First-principles data

NH2 adsorbate layer on the mixed Si–Ti termination of C54 TiSi2(131) (axis convention a < b < c), surface cell area 1.11 nm²
functional: optB88-vdW//rev-vdW-DF2
remark: not checked against measurements; at best metastable in rev-vdW-DF2; lies above a mixture of thinner and denser layers in rev-vdW-DF2
integral formation energy per adsorbate at 13.6 nm⁻², NH3(g)/H2(g) references: -0.32 eV

an adlayer of atomic C on Si-terminated hexagonal MoSi2(10-11), 1.07 nm² cell
functional: RPBE//rev-vdW-DF2
remark: not checked against measurements; the surface itself rearranges
integral formation energy per adsorbate at 3.7 nm⁻², CH4(g)/H2(g) references: 2.20 eV
integral formation energy per adsorbate at 5.6 nm⁻², CH4(g)/H2(g) references: 2.23 eV
integral formation energy per adsorbate at 7.5 nm⁻², CH4(g)/H2(g) references: 2.38 eV
integral formation energy per adsorbate at 10.3 nm⁻², CH4(g)/H2(g) references: 2.57 eV
integral formation energy per adsorbate at 11.2 nm⁻², CH4(g)/H2(g) references: 2.62 eV

an adlayer of atomic Sc on Al/Sc-terminated Al3Sc(111), 1.16 nm² cell
functional: optB88-vdW//rev-vdW-DF2
remark: not checked against measurements; lies above a mixture of thinner and denser layers in rev-vdW-DF2; the program warned about an electronic state
average formation energy per adsorbed species at 3.4 per square nanometre, referred to solid scandium: 0.33 eV
average formation energy per adsorbed species at 5.2 per square nanometre, referred to solid scandium: 0.28 eV

Si* on Si-terminated Mo5Si3(110), surface cell area 1.01 nm²
functional: RPBE//rev-vdW-DF2
remark: not checked against measurements; at best metastable in rev-vdW-DF2; lies above a mixture of thinner and denser layers in rev-vdW-DF2
integral formation energy per adsorbate at 15.9 nm⁻², SiH4(g)/H2(g) references: 0.14 eV

overlayer of SiH species on the ZrSi2(021) slab terminated by Si atoms (bulk axes c < a < b), surface cell area 0.92 nm²
functional: optB88-vdW//rev-vdW-DF2
remark: not checked against measurements; the surface itself rearranges
integral formation energy per adsorbate at 13.1 nm⁻², SiH4(g)/H2(g) references: -0.15 eV
integral formation energy per adsorbate at 14.2 nm⁻², SiH4(g)/H2(g) references: -0.02 eV

NH2 adlayer on the Co/Si-terminated CoSi2(110) surface, surface cell area 1.21 nm²
functional: rev-vdW-DF2
remark: not checked against measurements
integral formation energy per adsorbate at 0.8 nm⁻², NH3(g)/H2(g) references: -1.04 eV
integral formation energy per adsorbate at 3.3 nm⁻², NH3(g)/H2(g) references: -0.94 eV
integral formation energy per adsorbate at 4.9 nm⁻², NH3(g)/H2(g) references: -0.90 eV
integral formation energy per adsorbate at 6.6 nm⁻², NH3(g)/H2(g) references: -0.76 eV
integral formation energy per adsorbate at 8.2 nm⁻², NH3(g)/H2(g) references: -0.65 eV
integral formation energy per adsorbate at 9.9 nm⁻², NH3(g)/H2(g) references: -0.55 eV

layer of adsorbed CH3C on aluminum-terminated Al3Ti (110), surface cell area 1.4 nm²
functional: r2SCAN+rVV10//rev-vdW-DF2
remark: not checked against measurements; the surface itself rearranges; at best metastable in rev-vdW-DF2
integral formation energy per adsorbate at 8.6 nm⁻², CH4(g)/H2(g) references: 2.65 eV

Si-terminated MnP-type RhSi(011) with an adlayer of SiH3 (axes b < a < c), surface cell area 1.58 nm²
functional: rev-vdW-DF2
remark: not checked against measurements
integral formation energy per adsorbate at 2.5 nm⁻², SiH4(g)/H2(g) references: -1.12 eV
integral formation energy per adsorbate at 3.8 nm⁻², SiH4(g)/H2(g) references: -1.03 eV
integral formation energy per adsorbate at 5.1 nm⁻², SiH4(g)/H2(g) references: -0.95 eV
integral formation energy per adsorbate at 6.3 nm⁻², SiH4(g)/H2(g) references: -0.83 eV
integral formation energy per adsorbate at 7.6 nm⁻², SiH4(g)/H2(g) references: -0.71 eV
integral formation energy per adsorbate at 10.1 nm⁻², SiH4(g)/H2(g) references: -0.46 eV

NH adlayer on the Hf/N-terminated HfN(100) surface, surface cell area 1.03 nm²
functional: r2SCAN+rVV10//rev-vdW-DF2
remark: not checked against measurements; the program warned about an electronic state
integral formation energy per adsorbate at 1.0 nm⁻², NH3(g)/H2(g) references: -0.35 eV

Cp/NiAl(110) (Al/Ni-terminated), surface cell area 1.64 nm²
functional: rev-vdW-DF2
remark: not checked against measurements
integral formation energy per adsorbate at 0.6 nm⁻², CH4(g)/H2(g) references: 5.39 eV
integral formation energy per adsorbate at 1.2 nm⁻², CH4(g)/H2(g) references: 5.44 eV
integral formation energy per adsorbate at 1.8 nm⁻², CH4(g)/H2(g) references: 5.48 eV
integral formation energy per adsorbate at 2.4 nm⁻², CH4(g)/H2(g) references: 5.52 eV
integral formation energy per adsorbate at 3.0 nm⁻², CH4(g)/H2(g) references: 5.63 eV
integral formation energy per adsorbate at 4.3 nm⁻², CH4(g)/H2(g) references: 5.78 eV

an adlayer of atomic O on Al-terminated Al3Ta(110), 1.4 nm² cell
functional: r2SCAN+rVV10//rev-vdW-DF2
remark: not checked against measurements; the surface itself rearranges; at best metastable in rev-vdW-DF2; lies above a mixture of thinner and denser layers in rev-vdW-DF2; may be far too high, as forms that rebuild the surface were set aside
mean energy of formation per adsorbate from O2(g) at 18.6 per nm²: -4.33 eV
mean energy of formation per adsorbate from O2(g) at 19.4 per nm²: -4.34 eV

Br adatom overlayer on W(110), surface cell area 1.14 nm²
functional: RPBE//rev-vdW-DF2
mean energy of formation per adsorbate from Br2(g) at 8.8 per nm²: -1.66 eV
mean energy of formation per adsorbate from Br2(g) at 10.5 per nm²: -1.36 eV

H adlayer on the mixed Al/Co-terminated CoAl(110) surface, surface cell area 0.91 nm²
functional: RPBE//rev-vdW-DF2
remark: not checked against measurements
mean energy of formation per adsorbate from H2(g) at 17.6 per nm²: -0.33 eV
mean energy of formation per adsorbate from H2(g) at 19.7 per nm²: -0.25 eV
mean energy of formation per adsorbate from H2(g) at 21.9 per nm²: -0.16 eV
mean energy of formation per adsorbate from H2(g) at 23.0 per nm²: -0.11 eV

an adlayer of SiF on Si-terminated tetragonal WSi2(112), 1.24 nm² cell
functional: RPBE//rev-vdW-DF2
remark: not checked against measurements
adlayer formation energy per adsorbate at 0.8 nm⁻², from HF(g), SiH4(g) and H2(g): -0.84 eV
adlayer formation energy per adsorbate at 9.6 nm⁻², from HF(g), SiH4(g) and H2(g): -0.88 eV
adlayer formation energy per adsorbate at 10.5 nm⁻², from HF(g), SiH4(g) and H2(g): -0.77 eV

adlayer of CuCp on Cu(111), surface cell area 0.9 nm²
functional: optB88-vdW//rev-vdW-DF2
remark: not checked against measurements
adsorbate formation energy averaged over the layer, 1.1 nm⁻², with chemical potentials set by Cu(s), CH4(g) and H2(g): 5.76 eV
adsorbate formation energy averaged over the layer, 3.3 nm⁻², with chemical potentials set by Cu(s), CH4(g) and H2(g): 5.60 eV
adsorbate formation energy averaged over the layer, 4.4 nm⁻², with chemical potentials set by Cu(s), CH4(g) and H2(g): 5.80 eV

an adlayer of C2H5 on Ru(0001), 1.02 nm² cell
functional: r2SCAN+rVV10//rev-vdW-DF2
remark: at best metastable in rev-vdW-DF2; a forced packing, past saturation
integral formation energy per adsorbate at 9.8 nm⁻², CH4(g)/H2(g) references: 1.88 eV
integral formation energy per adsorbate at 10.8 nm⁻², CH4(g)/H2(g) references: 2.33 eV

adlayer of Me-amd on Si-terminated NiSi2(111), 1.54 nm² cell, Me-amd: N,N'-dimethylacetamidinate
functional: r2SCAN+rVV10//rev-vdW-DF2
remark: not checked against measurements
adlayer formation energy per adsorbate at 0.7 nm⁻², from CH4(g), NH3(g) and H2(g): 3.45 eV
adlayer formation energy per adsorbate at 1.3 nm⁻², from CH4(g), NH3(g) and H2(g): 3.52 eV
adlayer formation energy per adsorbate at 2.0 nm⁻², from CH4(g), NH3(g) and H2(g): 3.65 eV
adlayer formation energy per adsorbate at 2.6 nm⁻², from CH4(g), NH3(g) and H2(g): 3.79 eV
adlayer formation energy per adsorbate at 3.3 nm⁻², from CH4(g), NH3(g) and H2(g): 3.97 eV
adlayer formation energy per adsorbate at 3.9 nm⁻², from CH4(g), NH3(g) and H2(g): 4.20 eV

Al(CH3)/Pt(111), surface cell area 1.29 nm²
functional: rev-vdW-DF2
remark: not checked against measurements; the surface itself rearranges; a forced packing, past saturation
adsorbate formation energy averaged over the layer, 10.9 nm⁻², with chemical potentials set by Al(s), CH4(g) and H2(g): -1.03 eV

Ti5Si3(0001) slab with Si/Ti termination and an adsorbed layer of Si atoms, surface cell area 1.44 nm²
functional: optB88-vdW//rev-vdW-DF2
remark: not checked against measurements; at best metastable in rev-vdW-DF2; its magnetic state may differ from rev-vdW-DF2's; the program warned about an electronic state
integral formation energy per adsorbate at 19.4 nm⁻², SiH4(g)/H2(g) references: -0.01 eV

adlayer of atomic Sc on Sc/Si-terminated ScSi(010) (axes c < a < b), surface cell area 1.16 nm²
functional: r2SCAN+rVV10//rev-vdW-DF2
remark: not checked against measurements; lies above a mixture of thinner and denser layers in rev-vdW-DF2; may include the slab's own magnetism; the program warned about an electronic state
average formation energy per adsorbed species at 5.2 per square nanometre, referred to solid scandium: 0.45 eV
average formation energy per adsorbed species at 7.7 per square nanometre, referred to solid scandium: 0.29 eV

CH3C/Mo(321), surface cell area 1.11 nm²
functional: optB88-vdW//rev-vdW-DF2
remark: at best metastable in rev-vdW-DF2
integral formation energy per adsorbate at 12.6 nm⁻², CH4(g)/H2(g) references: 1.93 eV

an adlayer of CN on Ru/Si-terminated CsCl-type RuSi(110), 0.97 nm² cell
functional: rev-vdW-DF2
remark: not checked against measurements; the surface itself rearranges; at best metastable in rev-vdW-DF2
adlayer formation energy per adsorbate at 12.3 nm⁻², from CH4(g), NH3(g) and H2(g): 3.33 eV

F adlayer on the mixed Al/Rh-terminated RhAl(110) surface, surface cell area 1.01 nm²
functional: RPBE//rev-vdW-DF2
remark: not checked against measurements
mean energy of formation per adsorbate from F2(g) at 1.0 per nm²: -3.31 eV
mean energy of formation per adsorbate from F2(g) at 4.0 per nm²: -3.28 eV
mean energy of formation per adsorbate from F2(g) at 5.9 per nm²: -3.28 eV
mean energy of formation per adsorbate from F2(g) at 7.9 per nm²: -3.23 eV

adlayer of iPr-amd on Ni(111), 1.32 nm² cell, iPr-amd: N,N'-diisopropylacetamidinate
functional: rev-vdW-DF2
remark: not checked against measurements
adlayer formation energy per adsorbate at 0.8 nm⁻², from CH4(g), NH3(g) and H2(g): 5.38 eV
adlayer formation energy per adsorbate at 1.5 nm⁻², from CH4(g), NH3(g) and H2(g): 5.44 eV
adlayer formation energy per adsorbate at 2.3 nm⁻², from CH4(g), NH3(g) and H2(g): 6.28 eV